R3m-structured InGaZnO4 with 7.7×10²⁰ Sn atoms per cubic centimeter in place of 6.25% of its Ga atoms, ordered uncharged dopants in a crystal with separate gallium and zinc layers, r2SCAN-optimized lattice of the undoped material, spin-orbit effects ignored; r2SCAN meta-GGA (remark: not checked against measurements); n/ND 1
amorphous mixed oxide of indium, gallium and zinc in the atomic proportions 4:1:1, O atom (bonded to 3 In; to 4 In without the defect; 2.83 Å from the defect) at interstitial H (charge -1; as a hydroxyl; nearest metals In at 2.6 Å, In at 2.6 Å, Zn at 2.7 Å, In at 2.8 Å and In at 2.8 Å); r2SCAN meta-GGA (remark: not checked against measurements; a learned potential made the glass; metals trap two of the electrons, and in HSE06 such forms are almost never as stable as charge +1; without the cell's charged background, about 0.2 eV higher per unit of positive charge; with the core hole its sign may differ); ΔEB(O 1s, initial state) with respect to the pristine-film O average -0.43 eV; change in the atom's initial-state O 1s binding energy on introducing the defect -0.08 eV